Calculated properties

According to r²SCAN, an O atom (bonded to 4 In; 3.96 Å from the defect) at interstitial H (charge +1; as a hydroxyl; nearest metals In at 2.6 Å, In at 2.6 Å, In at 2.7 Å, In at 3.1 Å and In at 3.3 Å) in amorphous In$_{2}$O$_{3}$ (a-In$_{2}$O$_{3}$) (remark: such values missed their lab check; a learned potential made the glass) has a ¹⁷O quadrupolar coupling constant C_Q of 2.47 MHz and a η (EFG) of 0.49.
At the LAK on r2SCAN geometries level, F-43m InAs with [Si_As] = 1.1×10²¹ cm⁻³ (6.25% of As sites) (periodically arranged neutral impurities, cell dimensions from r2SCAN+rVV10 for the undoped crystal, no spin-orbit interaction) (remark: not checked against measurements) shows a ΔE$_{V}$ on doping (host-core aligned) of 0.165 eV, an unfolded spectral weight of the valence band maximum of 94 %, a Si share of the VB edge of 6.7 %, a CBM shift upon doping, with host-core alignment of 0.186 eV, a spectral weight retained by the conduction band edge of 98 % and a Si character at the bottom of the conduction band of 2.4 %.